Simulation summary

## a-InGaZnO4 cooled at a rate of 270 × 10¹² K/s, O atom (bonded to 1 In, 1 Ga and 1 Zn; 3.56 Å from the defect) at an O vacancy (charge 0; the missing O was bonded to 2 In, 1 Ga and 1 Zn; nearest metals Ga at 1.5 Å, Zn at 2.2 Å, In at 2.3 Å, In at 2.8 Å and Ga at 3.3 Å)
r²SCAN results
remark: such values missed their lab check; a learned potential made the glass
C_Q (e²qQ/h) of ¹⁷O: 5.04 MHz
electric field gradient asymmetry parameter: 0.32